{"compound": "RuPd12Pt3", "space_group": "P4/mmm", "method": "r²SCAN", "size of the spin moment per ruthenium atom with spin-orbit interaction included [Bohr magnetons]": 2.28, "size of the spin moment per platinum atom with spin-orbit interaction included [Bohr magnetons]": 0.17, "net spin moment μ_S from a spin-orbit calculation [μB per formula unit]": 5.95}
{"compound": "Cs2TaBr5Cl", "space_group": "I4mm", "method": "r2SCAN+rVV10", "size of the spin moment per tantalum atom with spin-orbit interaction included [Bohr magnetons]": 0.51}
{"compound": "Ta4MnSi3", "space_group": "I4/mcm", "method": "r²SCAN", "size of the spin moment per manganese atom with spin-orbit interaction included [Bohr magnetons]": 2.91}
{"compound": "Mn2CrTiTe6", "space_group": "R3", "method": "r2SCAN+rVV10", "size of the spin moment per manganese atom with spin-orbit interaction included [Bohr magnetons]": 4.13, "size of the spin moment per chromium atom with spin-orbit interaction included [Bohr magnetons]": 3.35, "size of the spin moment per titanium atom with spin-orbit interaction included [Bohr magnetons]": 0.77, "net spin moment μ_S from a spin-orbit calculation [μB per formula unit]": 12.13}
{"compound": "NaPaBr4", "space_group": "C2/m", "method": "r2SCAN+rVV10", "size of the spin moment per protactinium atom with spin-orbit interaction included [Bohr magnetons]": 1.39, "net spin moment μ_S from a spin-orbit calculation [μB per formula unit]": 1.94}
{"compound": "SrPuBr4", "space_group": "R-3m", "method": "r2SCAN+rVV10", "size of the spin moment per plutonium atom with spin-orbit interaction included [Bohr magnetons]": 5.45, "net spin moment μ_S from a spin-orbit calculation [μB per formula unit]": 5.87}
{"compound": "FePd2Au3", "space_group": "P-1", "method": "r²SCAN", "size of the spin moment per iron atom with spin-orbit interaction included [Bohr magnetons]": 3.45, "size of the spin moment per palladium atom with spin-orbit interaction included [Bohr magnetons]": 0.14}
{"compound": "HgMnGa4Se8", "space_group": "C2", "method": "r2SCAN+rVV10", "size of the spin moment per manganese atom with spin-orbit interaction included [Bohr magnetons]": 4.29}
{"compound": "TlNiUS3", "space_group": "Cmcm", "method": "r²SCAN", "size of the spin moment per nickel atom with spin-orbit interaction included [Bohr magnetons]": 0.65, "size of the spin moment per uranium atom with spin-orbit interaction included [Bohr magnetons]": 1.56, "net spin moment μ_S from a spin-orbit calculation [μB per formula unit]": 0.91}
{"compound": "Hf5ZrFe6", "space_group": "Cmmm", "method": "r²SCAN", "size of the spin moment per iron atom with spin-orbit interaction included [Bohr magnetons]": 0.96}
{"compound": "CsAm(SO4)2", "space_group": "P-3", "method": "r²SCAN", "size of the spin moment per americium atom with spin-orbit interaction included [Bohr magnetons]": 5.27}
{"compound": "wolframite-type MnReO4", "method": "r2SCAN+U", "size of the spin moment per manganese atom with spin-orbit interaction included [Bohr magnetons]": 4.09, "size of the spin moment per rhenium atom with spin-orbit interaction included [Bohr magnetons]": 0.30}
{"compound": "Li2PbPuCl8", "space_group": "P-1", "method": "r2SCAN+rVV10", "size of the spin moment per plutonium atom with spin-orbit interaction included [Bohr magnetons]": 3.66, "net spin moment μ_S from a spin-orbit calculation [μB per formula unit]": 3.85}
{"compound": "CrSbS2", "space_group": "R-3m", "method": "r²SCAN", "size of the spin moment per chromium atom with spin-orbit interaction included [Bohr magnetons]": 2.71}
{"compound": "Ni8Pt2Zn", "space_group": "C2/m", "method": "r²SCAN", "size of the spin moment per platinum atom with spin-orbit interaction included [Bohr magnetons]": 0.29, "net spin moment μ_S from a spin-orbit calculation [μB per formula unit]": 5.74}
{"compound": "RhPd2Pt2", "space_group": "R-3m", "method": "r²SCAN", "size of the spin moment per rhodium atom with spin-orbit interaction included [Bohr magnetons]": 0.98, "size of the spin moment per palladium atom with spin-orbit interaction included [Bohr magnetons]": 0.27, "size of the spin moment per platinum atom with spin-orbit interaction included [Bohr magnetons]": 0.34, "net spin moment μ_S from a spin-orbit calculation [μB per formula unit]": 2.13}
{"compound": "Cu2NpCl6", "space_group": "P21/c", "method": "r2SCAN+rVV10", "size of the spin moment per neptunium atom with spin-orbit interaction included [Bohr magnetons]": 2.78, "net spin moment μ_S from a spin-orbit calculation [μB per formula unit]": 2.87}
{"compound": "Mn2PdPt5", "space_group": "Pbam", "method": "r²SCAN", "size of the spin moment per manganese atom with spin-orbit interaction included [Bohr magnetons]": 4.05, "size of the spin moment per palladium atom with spin-orbit interaction included [Bohr magnetons]": 0.23, "size of the spin moment per platinum atom with spin-orbit interaction included [Bohr magnetons]": 0.18, "net spin moment μ_S from a spin-orbit calculation [μB per formula unit]": 9.13}
{"compound": "Sr2PuS4", "space_group": "Pbam", "method": "r2SCAN+rVV10", "size of the spin moment per plutonium atom with spin-orbit interaction included [Bohr magnetons]": 3.80, "net spin moment μ_S from a spin-orbit calculation [μB per formula unit]": 3.86}
{"compound": "Cs3Sr2UTe6", "space_group": "C2/m", "method": "r2SCAN+rVV10", "size of the spin moment per uranium atom with spin-orbit interaction included [Bohr magnetons]": 1.52}
{"compound": "CuPtCrO6", "space_group": "C2/c", "method": "r2SCAN+U", "size of the spin moment per copper atom with spin-orbit interaction included [Bohr magnetons]": 0.79, "size of the spin moment per platinum atom with spin-orbit interaction included [Bohr magnetons]": 0.28, "size of the spin moment per chromium atom with spin-orbit interaction included [Bohr magnetons]": 1.69, "size of the spin moment per oxygen atom with spin-orbit interaction included [Bohr magnetons]": 0.29, "net spin moment μ_S from a spin-orbit calculation [μB per formula unit]": 0.91}
{"compound": "YRh2Sn", "space_group": "Fm-3m", "method": "r²SCAN", "size of the spin moment per rhodium atom with spin-orbit interaction included [Bohr magnetons]": 0.36, "net spin moment μ_S from a spin-orbit calculation [μB per formula unit]": 0.73}
{"compound": "Ti3TeSe6", "space_group": "P-3m1", "method": "r2SCAN+rVV10", "size of the spin moment per tellurium atom with spin-orbit interaction included [Bohr magnetons]": 0.23, "net spin moment μ_S from a spin-orbit calculation [μB per formula unit]": 0.29}
{"compound": "Rb2NbI6", "space_group": "C2/m", "method": "r2SCAN+rVV10", "size of the spin moment per niobium atom with spin-orbit interaction included [Bohr magnetons]": 0.77}